{"compound": "niobium monosulfide", "space_group": "P3̄m1", "system": "O-on-S substitution, 1 of 18 replaced", "method": "DFT-r2SCAN", "substitution energy [eV]": -0.7}
{"compound": "CdZnSe2", "space_group": "C2", "system": "Cl substituting for Se (next to 1 Cd and 3 Zn), 1 in 18", "method": "DFT-r2SCAN", "length of lattice vector a [Å]": 5.918, "cell length b [Å]": 17.82, "lattice parameter c [Å]": 5.908, "⟨dNN⟩ (dopant site, 4-fold coordination) [Å]": 2.682, "relative variation of the volume per atom [%]": 1.303}
{"compound": "SrTiSn3", "space_group": "P63/mmc", "method": "HISS", "calculated E_gap [eV]": 0.0}
{"compound": "Hf3Pd2NiGaAl2", "space_group": "Amm2", "method": "DFT-HSE06", "calculated E_gap [eV]": 0.0}
{"compound": "SrMg₆Sn₂", "space_group": "P4/mmm", "system": "neutral Sr monovacancy, cell size N_atoms = 36", "method": "optB88-vdW", "density of states within about 0.4 eV of the Fermi energy [states/eV per atom]": 0.358}
{"compound": "Ca₃AuAl₃Ge₂", "space_group": "P31m", "system": "Tl-on-Al substitution, 1 of 9 replaced", "method": "DFT-r2SCAN", "density of states within about 0.4 eV of the Fermi energy [states/eV per atom]": 0.170}
{"compound": "TiRu₂Al", "space_group": "P4/mmm", "method": "DFT-PBEsol", "density of states within about 0.4 eV of the Fermi energy [states/eV per atom]": 0.623}
{"compound": "GaAl3N2P2", "space_group": "P3m1", "system": "B substituting for Ga, 1 in 4", "method": "DFT-HSE06", "remark": "doubtful: it includes the strain energy of another functional's geometry", "substitution energy [eV]": -0.8}
{"compound": "Ti₂IrO₅", "space_group": "C2/m", "system": "neutral Ti monovacancy (site 2 of 2), relative to the pure elements, supercell of 48 atoms", "method": "DFT-r2SCAN", "E_form [eV]": 2.7}
{"compound": "ordered PbS₀.₂₅Se₀.₂₅Te₀.₅", "space_group": "C2/m", "system": "(010)-oriented surface, 6.6 Å thick film", "method": "DFT-HSE06", "calculated E_gap [eV]": 0.4}
{"compound": "Ba₂Ag₄Bi₃Sb", "space_group": "C222", "system": "Mn-on-Bi substitution (5-fold site), 1 of 9 replaced", "method": "DFT-HSE06", "density of states within about 0.4 eV of the Fermi energy [states/eV per atom]": 0.235, "DOS spin polarization near EF [%]": 1.17, "net spin magnetic moment per cell [Bohr magnetons]": 5.038, "maximum spin magnetic moment on a single atom [Bohr magnetons]": 4.720}
{"compound": "Hf₂Ta₅MoC₆", "space_group": "P1", "system": "neutral Hf monovacancy (site 1 of 2), relative to the pure elements, supercell of 28 atoms", "method": "DFT-PBEsol", "E_form [eV]": 4.9}